Simulation summary

* LaRuNiGa2 [P4/nmm]: r2SCAN+SOC density of states within about 0.4 eV of the Fermi level 0.655 states/eV per atom
* CuGa4AlO8 [F-43m], neutral Al-on-Ga antisite, 28-atom cell: r²SCAN density of states within about 0.4 eV of the Fermi level 0.476 states/eV per atom